Computed values

Task: estimate the r2SCAN meta-GGA result for Al substituting for Ge (site 3 of 10) in Ge10Si5C in Pm (1 in 20).
Answer: density of states within about 0.4 eV of the Fermi energy 0.106 states/eV per atom

Q: What does LAK give for hexagonal LaIrZn in P-62m?
A: The density of states within about 0.4 eV of the Fermi energy is 0.467 states/eV per atom.

Q: What does GFN1-xTB (tight binding) give for a Na dopant on a Nb site (Na_Nb) in trigonal NbS in P-3m1 (on 1 of 18 sublattice sites)?
A: The density of states within about 0.4 eV of the Fermi energy is 1.408 states/eV per atom.

Task: estimate the GGA-PBEsol result for Zr2Ti3Si4 in P21/c.
Answer: density of states within about 0.4 eV of the Fermi energy 0.618 states/eV per atom, Voigt–Reuss–Hill shear modulus 109.3 GPa, Young's modulus E in the Hill approximation 265.5 GPa, polycrystalline Poisson's ratio ν (Hill average) 0.215, polycrystalline longitudinal elastic wave velocity vl 7.686 km s⁻¹ and transverse elastic wave velocity in the polycrystal 4.631 km s⁻¹